| crystal | symmetry | system | method | remark | result |
|---|---|---|---|---|---|
| cubic ZnCu₄Hf | F4̄3m, cubic | - | GAM | - | D(E) averaged from about 0.4 eV below to about 0.4 eV above EF 0.298 states/eV per atom |
| trigonal SnAlMg₁₄ | P312, trigonal | neutral vacancy on the Mg sublattice (VMg) (next to 2 Al and 10 Mg), 48-atom host supercell | HSEsol | - | D(E) averaged from about 0.4 eV below to about 0.4 eV above EF 0.388 states/eV per atom |
| orthorhombic Ag₈Ba₃ | Immm, orthorhombic | Pd at the Ag position (PdAg) (site 1 of 4), on 1 of 24 sublattice sites | r2SCAN | - | D(E) averaged from about 0.4 eV below to about 0.4 eV above EF 0.374 states/eV per atom |
| Co4Pd3Ni3 | P3m1 | Zn substituting for Pd (site 3 of 3), 16.7% Zn | GAM | - | D(E) averaged from about 0.4 eV below to about 0.4 eV above EF 1.112 states/eV per atom; spin polarisation near the Fermi level -71.80 %; net spin magnetic moment per cell 20.24 μ_B; largest atomic spin magnetic moment 1.987 μ_B |
| rhombohedral ordered CoGe₀.₆₂₅Si₀.₃₇₅ | R3, rhombohedral | neutral Si-on-Ge antisite (SiGe) (site 3 of 3), 32-atom host supercell | optPBE-vdW | - | D(E) averaged from about 0.4 eV below to about 0.4 eV above EF 0.549 states/eV per atom |
| ScTiAg4 | P4/mmm | Pt substituting for Ag (next to 5 Ag, 4 Sc and 1 Ti), 1 in 16 | r2SCAN | - | D(E) averaged from about 0.4 eV below to about 0.4 eV above EF 0.427 states/eV per atom; spin polarisation near the Fermi level 11.32 %; net spin magnetic moment per cell 3.511 μ_B; largest atomic spin magnetic moment 0.813 μ_B |
| Ti2CoNiGe2 | Pmc21 | - | r²SCAN-L | - | D(E) averaged from about 0.4 eV below to about 0.4 eV above EF 0.729 states/eV per atom |
| orthorhombic Al₂TiLa₃O₉ | Cmmm, orthorhombic | - | LDA | - | D(E) averaged from about 0.4 eV below to about 0.4 eV above EF 0.218 states/eV per atom; spin polarisation near the Fermi level 37.91 %; largest atomic spin magnetic moment 0.730 μ_B |
| monoclinic Cu₃Pd₂ | C2/m, monoclinic | neutral vacancy on the Cu sublattice (VCu) (site 2 of 2), 30-atom host supercell | PBEsol | - | D(E) averaged from about 0.4 eV below to about 0.4 eV above EF 0.485 states/eV per atom |
| rhombohedral MnCr₃Hf₂ | R3̄m, rhombohedral | Ta at the Hf position (TaHf), on 1 of 8 sublattice sites | r²SCAN-L | - | D(E) averaged from about 0.4 eV below to about 0.4 eV above EF 0.870 states/eV per atom |
| monoclinic La₃GeSe₂ | C2/m, monoclinic | Sb at the Ge position (SbGe), on 1 of 5 sublattice sites | v2-sregTM | - | D(E) averaged from about 0.4 eV below to about 0.4 eV above EF 0.393 states/eV per atom |
| orthorhombic Al₄Ni₃Ru | Cmmm, orthorhombic | Pt at the Ru position (PtRu), on 1 of 4 sublattice sites | optPBE-vdW | - | D(E) averaged from about 0.4 eV below to about 0.4 eV above EF 0.476 states/eV per atom |
| trigonal AlGa₅N₃As₃ | P31m, trigonal | - | r2SCAN | - | D(E) averaged from about 0.4 eV below to about 0.4 eV above EF 0.096 states/eV per atom |
| cubic Cu₃AsS₄ | P4̄3m, cubic | - | HSE03 | - | D(E) averaged from about 0.4 eV below to about 0.4 eV above EF 0.189 states/eV per atom |
| triclinic Pd₈As₂P | P1̄, triclinic | neutral vacancy on the As sublattice (VAs), 33-atom host supercell | HSE06 | - | D(E) averaged from about 0.4 eV below to about 0.4 eV above EF 0.303 states/eV per atom |
| monoclinic MoW₄Ta | P2₁/m, monoclinic | Ti at the Ta position (TiTa), on 1 of 4 sublattice sites | r2SCAN | - | D(E) averaged from about 0.4 eV below to about 0.4 eV above EF 0.402 states/eV per atom |
| tetragonal Ir₄MgSr₂Sb₃ | P4̄m2, tetragonal | - | r²SCAN-L | - | D(E) averaged from about 0.4 eV below to about 0.4 eV above EF 0.523 states/eV per atom |
| monoclinic Au₂Ba₈P | C2/m, monoclinic | - | mTASK | - | D(E) averaged from about 0.4 eV below to about 0.4 eV above EF 0.751 states/eV per atom |
| monoclinic ordered Mg₀.₆Zn₀.₄ | C2/m, monoclinic | Cu at the Zn position (CuZn), on 1 of 12 sublattice sites | PBEsol | - | D(E) averaged from about 0.4 eV below to about 0.4 eV above EF 0.311 states/eV per atom |
| TaV2SnS8 | P2/m | - | rev-vdW-DF2 | - | D(E) averaged from about 0.4 eV below to about 0.4 eV above EF 0.570 states/eV per atom; spin polarisation near the Fermi level 44.88 %; largest atomic spin magnetic moment 1.305 μ_B |
| orthorhombic InIr₄Ca₂Ge₃ | C222, orthorhombic | - | BEEF-vdW | - | D(E) averaged from about 0.4 eV below to about 0.4 eV above EF 0.426 states/eV per atom |
| trigonal Al₂TaTi₃N₂ | P3m1, trigonal | O at the N position (ON) (next to 3 Ta and 3 Ti), on 1 of 8 sublattice sites | mBEEF | - | D(E) averaged from about 0.4 eV below to about 0.4 eV above EF 0.436 states/eV per atom |
| monoclinic GaCu₂La₂ | C2/m, monoclinic | neutral vacancy on the La sublattice (VLa), 35-atom host supercell | r2SCAN | - | D(E) averaged from about 0.4 eV below to about 0.4 eV above EF 0.723 states/eV per atom |
| tetragonal CuPdHf | P4/nmm, tetragonal | - | HSE06 | - | D(E) averaged from about 0.4 eV below to about 0.4 eV above EF 0.263 states/eV per atom |
| Ta2WMoP4 | P-6m2 | neutral Ta vacancy, 32-atom cell | HSE06 | doubtful: the average over energy may be far from the value at the Fermi level itself, and can even change the other way | D(E) averaged from about 0.4 eV below to about 0.4 eV above EF 0.333 states/eV per atom |
| orthorhombic Pt₂Sc₃Mg | Pmc2₁, orthorhombic | - | r²SCAN+SOC | - | D(E) averaged from about 0.4 eV below to about 0.4 eV above EF 0.751 states/eV per atom |
| tetragonal Al₄GaAg₃Sr₂ | P4̄m2, tetragonal | - | r²SCAN+SOC | - | D(E) averaged from about 0.4 eV below to about 0.4 eV above EF 0.427 states/eV per atom |
| monoclinic tungsten diphosphide (WP₂) | C2/m, monoclinic | Ta at the W position (TaW), on 1 of 12 sublattice sites | BEEF-vdW | - | D(E) averaged from about 0.4 eV below to about 0.4 eV above EF 0.348 states/eV per atom |
| Zr4GaSi | I422 | In substituting for Ga, 1 in 4 | HSE06 | - | D(E) averaged from about 0.4 eV below to about 0.4 eV above EF 0.622 states/eV per atom |
| trigonal AuPt₂Ba₆ | P3̄1m, trigonal | neutral Au-on-Pt antisite (AuPt), 27-atom host supercell | HSE06 | - | D(E) averaged from about 0.4 eV below to about 0.4 eV above EF 0.622 states/eV per atom |
| Sc2HfGa5 | I4mm | - | r2SCAN | - | D(E) averaged from about 0.4 eV below to about 0.4 eV above EF 0.426 states/eV per atom |
| LaOs2B2 | Fddd | C substituting for B, 1 in 12 | HSE12s | - | D(E) averaged from about 0.4 eV below to about 0.4 eV above EF 0.278 states/eV per atom |